Simulation summary

At the rSCAN level, a thin film exposing the (010) face of TaW (about 9 Å thick ({110} on the underlying cubic axes), with Nb for the outermost Ta) shows a computed band gap of 0.00 eV. At the DFT (PBE) level, the (0001) surface of hexagonal Gd2O3 (space group P-3m1) (6.0 Å film) shows a computed band gap of 2.88 eV. In the lab, bulk Gd2O3 (Ia-3) shows a band gap of 5.3 eV (approximate).